We ran r²SCAN+rVV10 on a single Si adatom on monolayer WS2 and found that its adatom–S bond length (shortest) at the most stable site is 2.20 Å, its h_ad at the global-minimum site (zero at the clean surface's outermost atom) is 2.20 Å, its Bader charge at the lowest-energy site is 0.45 e and its Hirshfeld spin moment (absolute value) of the adsorbed atom at its global-minimum adsorption site is 1.27 μB.